Calculations on KSrCoH6 (space group F-43m) with DFT-r2SCAN yield a K 3p electron count per atom (filled states) of 6.0, a DOS-weighted average of E − E$_{VBM}$ over occupied K 3p states of -12.46 eV, a Co 3d electron count per atom (filled states) of 7.9, a DOS-weighted average of E − E$_{VBM}$ over occupied Co 3d states of -0.58 eV, a H 1s electron count per atom (filled states) of 1.4 and a DOS-weighted average of E − E$_{VBM}$ over occupied H 1s states of -2.37 eV.
Calculations on rhombohedral PdGeF$_{6}$ (space group No. 148) with DFT-r2SCAN yield a F 2p electron count per atom (filled states) of 5.6 and a DOS-weighted average of E − E$_{VBM}$ over occupied F 2p states of -3.43 eV.
Calculations on Ta2Rh3 (space group Fdd2) with DFT-r2SCAN yield a Ta 5d electron count per atom (filled states) of 3.8, a tantalum 5d band centre (filled states only, Fermi level at zero) of -3.18 eV, a Rh 4d electron count per atom (filled states) of 8.2 and a rhodium 4d band centre (filled states only, Fermi level at zero) of -3.34 eV.
Calculations on monoclinic Pd$_{2}$InSb (space group No. 14) with DFT-r2SCAN yield a Sb 5s electron count per atom (filled states) of 1.6, an antimony 5s band centre (filled states only, Fermi level at zero) of -9.78 eV, a Sb 5p electron count per atom (filled states) of 3.2 and an antimony 5p band centre (filled states only, Fermi level at zero) of -3.88 eV.